RPBE//rev-vdW-DF2 gives the reaction RuO4* → RuO3* + O* on Al-terminated RuAl(100) precovered with 16.7 O per nm² (1.07 nm² cell) (remark: the surface itself rearranges; the layer rearranges into a lower form than its reference; an adsorbed state may be short-lived; the layer has a lower arrangement that the search missed; a reactant or product has no intact minimum) a reverse activation barrier from the separately adsorbed products of 2.14 eV. DFT (r2SCAN) predicts that the C_Al-H_i complex in alpha-Al2O3 (No. 167) (defect charge of +2) (remark: such values missed their lab check, which had only other elements) has an initial-state Al 2p binding-energy shift from the perfect crystal (one atom 1.7 Å from the defect's centre) of 0.52 eV, an initial-state Al 2p binding-energy shift from the perfect crystal (one atom 3.6 Å from the defect's centre) of 1.02 eV and an initial-state Al 2p binding-energy shift from the perfect crystal (one atom 4.6 Å from the defect's centre) of 0.86 eV. rev-vdW-DF2 gives the reaction Si(CH3)3* → Si(CH3)2* + CH3* on Mo(110) a Si-C distance in the transition state (breaking bond) of 2.30 Å, a magnitude of the transition state's imaginary frequency (rigid slab) of 222 cm-1, a net Bader charge on the adsorbate in the transition state of -0.50 e and a zero-point correction to the forward barrier of -0.06 eV. a collision-limit estimate on ωB97M-V//PBE0-D3(BJ) predicts that the gas-phase reaction Ti(NHMe)(OMe)3 → Ti(OMe)3 + NHMe (remark: not checked against measurements) has a log10 of an upper bound on the high-pressure rate constant in s⁻¹ (200 °C) of -12.3, a log10 of an upper bound on the high-pressure rate constant in s⁻¹ (300 °C) of -6.6 and a log10 of an upper bound on the high-pressure rate constant in s⁻¹ (400 °C) of -2.6. RPBE gives a pseudomorphic Co film on Pd(111) (remark: the same calculation in r2SCAN+rVV10 missed its lab check on wetting; the slab's magnetism may be an artefact) an energy per atom to add monolayer 1 from the unstrained bulk metal (negative if it wets) of 0.56 eV, an energy per atom to add monolayer 2 from the unstrained bulk metal of 0.05 eV, an energy per atom to add monolayer 3 from the unstrained bulk metal of 0.29 eV, a change in surface energy from the first monolayer, against the bulk metal of 1.30 J/m², a binding energy per atom of the first monolayer against free atoms (positive if bound) of 3.79 eV and an energy per atom to bury the first monolayer under the substrate's top layer of -0.57 eV. r2SCAN-D4//ωB97X-D3(BJ) predicts that the gas-phase dissociation Me-amd → CH3NCNCH3 + CH3 (parent molecule: the neutral radical of the N,N'-dimethylacetamidinato ligand) (remark: not checked against measurements) has a bond dissociation energy at 0 K of 1.06 eV. PW6B95-D3(BJ)//ωB97X-D3(BJ) gives the gas-phase reaction MoOF4 + Si(NH2)(OSiH3)3 → Mo(OSi(OSiH3)3)(NH2)F4 (second reactant: a molecular model of an amino group on oxide; surface modeled: silicon oxynitride) (remark: not checked against measurements) an activation enthalpy at 298 K (from separated reactants, singlet path) of 79.3 kJ/mol. r2SCAN+rVV10 predicts that the etch step (*CH2)(*O)2SiF + HF(g) + HF(g) → (*O)2SiF2 + *CH3 + HF(g) (HF breaking the Si-C back bond, with a second HF as the proton's relay; CH2 in place of one of the site's O neighbours) on hydroxylated (101) surface of α-cristobalite SiO2 with 4.9 single silanol groups nm⁻² (A = 1.63 nm² per surface cell) (remark: other bonds change too) has a length of the new Si-F bond in the product of 1.57 Å and a length of the new C-H bond in the product of 1.08 Å. ωB97M-V//ωB97X-D3(BJ) predicts that the gas-phase dissociative ionization e⁻ + MeSH → CH3 + SH⁺ + 2 e⁻ (parent molecule: methanethiol) (remark: not checked against measurements) has a thermochemical threshold energy at 0 K of 13.55 eV. DFT (r2SCAN) gives H migration by the interstitial mechanism in RhSi (Pnma) (at the highest saddle for diffusion in three dimensions, H next to 1 Rh and 1 Si) a Bader charge of H of -0.10 e and a Bader volume of H of 2.9 Å³. LC-ωPBE-D3(BJ)/SMD//B3LYP-D4 predicts that Si-Si bond oxidation in an aqueous medium with HO2⁻ as the oxidant (silicon represented by a SiH2(OH)-SiH2F cluster) (3 additional explicit water molecules, 1 M etchant, stepwise oxidation) (remark: this method missed its lab check) has a Gibbs energy of the reactant complex relative to the separated reactants (25 °C) of -17.6 kJ/mol, a Gibbs energy of the first transition state relative to the separated reactants (Si-O forms and 2 H transfers, 25 °C) of -1.7 kJ/mol, a Gibbs energy of the intermediate relative to the separated reactants (with the bond whole, 25 °C) of -34.2 kJ/mol, a Gibbs energy of the second transition state relative to the separated reactants (Si-O forms, Si-Si breaks, O-O breaks and 3 H transfers, 25 °C) of 10.1 kJ/mol and a Gibbs energy of the product complex relative to the separated reactants (25 °C) of -586.9 kJ/mol. DFT (r2SCAN) predicts that a Zn atom (bonded to 4 O; 2.88 Å from the defect) at an O vacancy holding two H (charge +2; as one H on metal and a hydroxyl; the missing O was bonded to 4 In; nearest metals In at 2.0 Å, In at 2.2 Å, In at 2.3 Å, In at 2.5 Å and Ga at 3.5 Å) in amorphous 3:1:2 indium-gallium-zinc oxide (remark: such values missed their lab check; a learned potential made the glass; includes a lasting rearrangement of the glass) has a quadrupole coupling C_Q of ⁶⁷Zn of 36.0 MHz and a field-gradient asymmetry η of 0.29.